optB88-vdW//rev-vdW-DF2 run on CH3N(CH2)CH3* → CH3N(CH2)CH2* + H* on Al/Sc-terminated Al3Sc(111) (remark: not checked against measurements) finished: reaction energy with each species adsorbed separately = -0.11 eV
ωB97M-V//r2SCAN+rVV10 run on a-Ta2O5 with an OH site density of 4.7 sites/nm², reaction O-H* + MoOCl4 → O-MoOCl3* + HCl, 1.27 nm² surface unit cell (remark: not checked against measurements; one patch of a glass that a learned potential made; other bonds change too; the slab has a lower form) finished: reaction energy with the products still adsorbed, referenced to the separated reactants = -1.91 eV, E(separated products) − E(separated reactants) = -1.50 eV, gaseous product desorption energy = 0.42 eV
r2SCAN+rVV10//rev-vdW-DF2 run on splitting of CFCO* into co-products CF* and CO* on the (211) face of rhodium (remark: not checked against measurements; the slab's lower magnetic state isn't used) finished: reaction energy with each species adsorbed separately = -0.97 eV
optB88-vdW//rev-vdW-DF2 run on NH3* + Cl* -> NH2* + HCl* step on the Si-terminated C54-TiSi2(111) slab (remark: not checked against measurements) finished: reaction energy with each species adsorbed separately = 0.71 eV
optB88-vdW//rev-vdW-DF2 run on Al(CH3CH(CH2)CH3)Br* → AlBr* + CH3CH(CH2)CH3* on the Al-terminated Al3Ta(110) surface (remark: this method puts whole depositions too far uphill; the surface itself rearranges) finished: reaction energy with each species adsorbed separately = 0.60 eV
RPBE//rev-vdW-DF2 run on bond scission of adsorbed CH3C(C)CH that gives CH3C(C)C* and H* on iridium (111) (remark: not checked against measurements) finished: reaction energy with each species adsorbed separately = 0.40 eV
r2SCAN on r2SCAN+rVV10 geometries run on Al2O3 in non-crystalline form, reaction Al-O + NH3 → Al-NH2 + H-O of one molecule with one Al-O bond, attack on Al bonded to 4 O, cleaving one typical 1.77 Å bond to O that links 3 Al, at 115° and 118° to that bond (remark: the same calculation in r2SCAN+rVV10 missed its lab check on reaction energies; a learned potential made the glass; other bonds change too; the search is unsure in glasses with a metal; the attacked bond doesn't fully break) finished: reaction energy ΔE referenced to the isolated molecule and the bare glass, negative if favorable = 2.34 eV
optB88-vdW//rev-vdW-DF2 run on reaction Si(CH3)3(N(C(CH3)(NCH3))(CH3))* → Me-amd* + Si(CH3)3* on Cu(111), Me-amd: N,N'-dimethylacetamidinate (remark: not checked against measurements) finished: reaction energy with each species adsorbed separately = 0.09 eV